Calculated properties

formula & space group & theory & result \\
\hline
C11H13BrN2O & P21 & r2SCAN+rVV10 & hole eff. mass (25° from bc-plane normal) 12 m_0; m$_h$* along b 31 m_0 \\
platinum gallium boride (Pt$_6$Ga$_2$B) & Fm-3m & r2SCAN meta-GGA & volume 14.6 Å³/atom \\
magnesium sulfite (MgSO$_3$) & R-3 & r2SCAN meta-GGA & E$_{hull}$ 76 meV/atom; cohesive energy 4.66 eV/atom; ρ 2.94 g/cm³ \\
cesium calcium nickel fluoride (Cs$_4$CaNi$_3$F$_{12}$) & R-3m & r2SCAN+U & electric field gradient (EFG) V$_{zz}$ at calcium nuclei 0.99 ×10²¹ V/m²; EFG asymmetry parameter η at the Ca site 0.00; Ca quadrupolar coupling constant C$_Q$ (absolute value) 0.976 MHz; position of the highest-frequency peak in the calcium NQR spectrum 0.209 MHz \\